Calculated properties

* gaseous P(OEt)3: PBE0-D3(BJ) shortest P-O bond length (center to ligand) 1.609 Å, largest P-O separation between central P and a ligand O 1.642 Å, IAO charge on the central P 1.24 e, net atomic charge of the central phosphorus atom by Bader partitioning 2.30 e